First-principles data

Within HSE06, the neutral Te_i defect in Zn8SSeTe6 (No. 25) (32-atom cell, μi = μi(pure element)) (remark: doubtful: it includes the strain energy of another functional's geometry) is found to have a formation energy of 2.20 eV. The neutral V_Al defect (next to 4 Rh and 4 Ru) in Ru2RhAl3 (No. 123) (24-atom cell, μi = μi(pure element)) was studied in MACE-MPA-0 (machine-learned potential), where its formation energy equals 3.91 eV. A neutral Te vacancy (2-fold site) in Pt3Te8 (R-3) (33-atom cell, Te-rich) was studied in SevenNet-0 (machine-learned potential) (remark: doubtful: it relaxed to a cell whose proportions differ from the given one's by over 8%), where its formation energy equals 0.56 eV. A neutral He interstitial in PtAl8 (I4/mmm) (27-atom cell, Al-rich) was studied in r2SCAN, where its formation energy equals 3.96 eV. Within HSE06, the neutral V_Sr defect in SrIn4Ga3 (No. 123) (32-atom cell, μi = μi(pure element)) (remark: doubtful: it includes the strain energy of another functional's geometry) is found to have a formation energy of 2.02 eV. The neutral V_Te defect in Cd4SSeTe2 (No. 25) (32-atom cell, μi = μi(pure element)) was studied in LDA, where its formation energy equals 2.30 eV. The neutral V_W defect in W2MoCrN4 (No. 187) (32-atom cell, μi = μi(pure element)) was studied in PET-MAD-S 1.6 (machine-learned potential), where its formation energy equals -0.96 eV. The neutral V_Te defect (site 5 of 5) in Sn3Ge5Se3Te5 (No. 6) (32-atom cell, μi = μi(pure element)) was studied in PET-OMAD-S (machine-learned potential), where its formation energy equals 1.23 eV.